PBE run on AgAsBa [No. 194] finished: ρ = 6.25 g/cm^3, energy above the convex hull of competing phases = -89 meV atom⁻¹, cohesion energy = 3.27 eV atom⁻¹, electronic density of states at the Fermi level N(E_F) = 0.00 per eV per atom
r²SCAN run on F5IOs [No. 12] finished: ρ = 5.08 g/cm^3, energy above the convex hull of competing phases = 53 meV atom⁻¹, cohesion energy = 3.58 eV atom⁻¹